Simulation summary

With HSE, we obtain for the (100) surface of GeO2 [Pnma] (9.7 Å film) an average nearest-neighbour interatomic distance of 1.773 Å, a film thickness (nucleus to nucleus) of 6.277 Å and a minimum distance between any two atoms of 1.710 Å.

Calculations on a neutral Ti vacancy in Ca2TiVO6 [C2/m] (40-atom cell) with r²SCAN yield a density of states N(E) averaged over approximately E_F ± 0.4 eV of 0.000 states/eV per atom, a cell spin magnetic moment of 0.000 Bohr magnetons and a highest spin moment of any atom of 0.000 Bohr magnetons.

With vdW-DF3-opt1, we obtain for ZnHfN2 (11-20) [R-3m, rhombohedral] (8.3 Å film) a calculated band gap E_g of 1.30 eV.

Calculations on CsF2 (0 0 1) [I4/mmm, tetragonal] (17.8 Å film) with GGA-PBEsol yield a surface energy γ of 0.13 J m-2.